Computed values

Li3SbSe3 (space group P63) by DFT-PBE -> total magnetic moment per atom 0.00 μ_B/atom